DFT results

compound	symmetry	case	functional	result
tetragonal Be6SiC4	P-4m2	-	r2SCAN	calculated density 2.67 g/cm3; E_compound − E_competing phases 100 meV per atom; cohesive energy (E_coh) 5.46 eV atom⁻¹
BiGaO3	Pmc21	-	r2SCAN	calculated density 8.44 g/cm3; E_compound − E_competing phases 42 meV per atom; cohesive energy (E_coh) 4.39 eV atom⁻¹
triclinic SnMo2SrAs6	P-1	-	r2SCAN	calculated density 6.48 g/cm3; E_compound − E_competing phases 66 meV per atom; cohesive energy (E_coh) 3.75 eV atom⁻¹; electronic density of states at the Fermi level N(EF) 0.24 per eV per atom
Cu5Si2	Pmmn	-	r2SCAN	calculated density 7.41 g/cm3; E_compound − E_competing phases 33 meV per atom; cohesive energy (E_coh) 4.15 eV atom⁻¹; electronic density of states at the Fermi level N(EF) 0.26 per eV per atom
triclinic Tc2MoZn2N6	P1	-	r2SCAN	calculated density 7.46 g/cm3; E_compound − E_competing phases 45 meV per atom; cohesive energy (E_coh) 4.76 eV atom⁻¹
orthorhombic IrRu3O8	Immm	-	r2SCAN	calculated density 8.22 g/cm3; E_compound − E_competing phases 0 meV per atom; cohesive energy (E_coh) 5.20 eV atom⁻¹; electronic density of states at the Fermi level N(EF) 0.39 per eV per atom
orthorhombic Cr3BC	Pnma	ISPIN = 1	r2SCAN	calculated density 6.54 g/cm3; cohesive energy (E_coh) 4.89 eV atom⁻¹; electronic density of states at the Fermi level N(EF) 0.864 per eV per atom
orthorhombic AcSbS3	Pna2_1	-	r²SCAN+rVV10	calculated density 5.88 g/cm3; E_compound − E_competing phases -18 meV per atom; cohesive energy (E_coh) 4.63 eV atom⁻¹
orthorhombic ZnTc2Si3	Amm2	-	r2SCAN	calculated density 7.38 g/cm3; E_compound − E_competing phases 27 meV per atom; cohesive energy (E_coh) 5.12 eV atom⁻¹
hexagonal Cr6Ti5HfGe6	P-62m	-	r2SCAN	calculated density 7.04 g/cm3; E_compound − E_competing phases 22 meV per atom; cohesive energy (E_coh) 4.55 eV atom⁻¹; electronic density of states at the Fermi level N(EF) 0.44 per eV per atom
RuBe3	Pm-3m	-	r2SCAN	calculated density 5.63 g/cm3; E_compound − E_competing phases 112 meV per atom; cohesive energy (E_coh) 4.71 eV atom⁻¹; electronic density of states at the Fermi level N(EF) 0.46 per eV per atom
trigonal MoNi2Se5	P3m1	-	r²SCAN+rVV10	calculated density 6.63 g/cm3; E_compound − E_competing phases 58 meV per atom; cohesive energy (E_coh) 4.12 eV atom⁻¹; electronic density of states at the Fermi level N(EF) 0.38 per eV per atom
monoclinic GaCo2BiO5	P2_1/c	-	r²SCAN+U+rVV10	calculated density 6.72 g/cm3; E_compound − E_competing phases 45 meV per atom
hexagonal SnZnNi6	P-6m2	-	r2SCAN	calculated density 9.38 g/cm3; E_compound − E_competing phases 33 meV per atom; electronic density of states at the Fermi level N(EF) 0.68 per eV per atom
orthorhombic MnP2	Pnnm	-	r2SCAN	calculated density 4.77 g/cm3; E_compound − E_competing phases 46 meV per atom; cohesive energy (E_coh) 3.73 eV atom⁻¹; electronic density of states at the Fermi level N(EF) 0.31 per eV per atom
orthorhombic RhSbSe3	Pnma	-	vdW-DF3-opt2	calculated density 6.80 g/cm3; E_compound − E_competing phases 26 meV per atom
monoclinic Ta2HfO7	Cm	-	r²SCAN+rVV10	calculated density 7.74 g/cm3; E_compound − E_competing phases 60 meV per atom; cohesive energy (E_coh) 7.62 eV atom⁻¹
tetragonal MnHf4Sb2	I4/mcm	-	r2SCAN	calculated density 10.84 g/cm3; E_compound − E_competing phases 13 meV per atom; cohesive energy (E_coh) 5.29 eV atom⁻¹; electronic density of states at the Fermi level N(EF) 0.54 per eV per atom
tetragonal VBrF2	P4/mmm	-	r²SCAN+U	calculated density 3.70 g/cm3
SrNi3O6	C2/m	-	r²SCAN+U	calculated density 4.95 g/cm3; E_compound − E_competing phases 31 meV per atom
monoclinic NiTa2O4Se2	Pm	-	r²SCAN+rVV10	calculated density 7.94 g/cm3; E_compound − E_competing phases 108 meV per atom; cohesive energy (E_coh) 6.34 eV atom⁻¹; electronic density of states at the Fermi level N(EF) 0.22 per eV per atom
orthorhombic NbOsO4	Pca2_1	-	r2SCAN	calculated density 8.63 g/cm3; cohesive energy (E_coh) 6.31 eV atom⁻¹
monoclinic NiSrC	Cm	-	r2SCAN	calculated density 4.90 g/cm3; E_compound − E_competing phases 87 meV per atom; cohesive energy (E_coh) 4.76 eV atom⁻¹; electronic density of states at the Fermi level N(EF) 0.49 per eV per atom
monoclinic CoCuF3	P2_1/m	-	r²SCAN+U	calculated density 4.84 g/cm3; E_compound − E_competing phases 111 meV per atom
tetragonal Ni6Fe6Th	P4/nmm	-	r2SCAN	calculated density 9.19 g/cm3; E_compound − E_competing phases 51 meV per atom; cohesive energy (E_coh) 4.90 eV atom⁻¹; electronic density of states at the Fermi level N(EF) 0.71 per eV per atom
La6Co5GeC5	Pmmm	-	r2SCAN	calculated density 6.61 g/cm3; E_compound − E_competing phases 50 meV per atom; cohesive energy (E_coh) 5.53 eV atom⁻¹; electronic density of states at the Fermi level N(EF) 0.38 per eV per atom
orthorhombic Hf4S5	Pmn2_1	-	r²SCAN+rVV10	calculated density 8.84 g/cm3; E_compound − E_competing phases 45 meV per atom; cohesive energy (E_coh) 6.40 eV atom⁻¹; electronic density of states at the Fermi level N(EF) 0.21 per eV per atom
tetragonal Be8Co2MgSi	I-42d	-	r2SCAN	calculated density 3.81 g/cm3; E_compound − E_competing phases 38 meV per atom; cohesive energy (E_coh) 4.03 eV atom⁻¹
orthorhombic V3Te2Se	Pmma	-	r²SCAN+rVV10	calculated density 6.40 g/cm3; E_compound − E_competing phases 15 meV per atom; cohesive energy (E_coh) 4.51 eV atom⁻¹
Ba3Sn3Bi4	R-3m	-	r2SCAN	calculated density 7.03 g/cm3; E_compound − E_competing phases 130 meV per atom; cohesive energy (E_coh) 3.07 eV atom⁻¹; electronic density of states at the Fermi level N(EF) 0.40 per eV per atom
Nb3MnC	Cm	-	r2SCAN	calculated density 7.39 g/cm3; E_compound − E_competing phases 173 meV per atom; cohesive energy (E_coh) 6.22 eV atom⁻¹; electronic density of states at the Fermi level N(EF) 0.52 per eV per atom
monoclinic RuFeSr2O6	C2/m	-	r²SCAN+U	calculated density 5.89 g/cm3; E_compound − E_competing phases -60 meV per atom